{"compound": "amorphous InGaZnO4 of low density (5.24 g/cm³)", "system": "Zn atom (bonded to 5 O; to 4 O without the defect; 3.94 Å from the defect) at interstitial H (charge -1; as a hydroxyl; nearest metals In at 2.6 Å, In at 2.6 Å, Ga at 2.7 Å, Ga at 2.8 Å and In at 2.8 Å)", "method": "LAK on r²SCAN geometries", "remark": "such values missed their lab check; a learned potential made the glass; metals trap two of the electrons, and in HSE06 such forms are almost never as stable as charge +1", "⁶⁷Zn quadrupolar coupling constant C_Q [MHz]": 32.3}